First-principles data

optB88-vdW//rev-vdW-DF2 run on the reaction CF3CCHC(CF2)O* → CF2CCHC(CF2)O* + F* on Al/Cu-terminated θ-CuAl2(101) (remark: not checked against measurements) finished: ΔE_rxn (species adsorbed separately) = -1.29 eV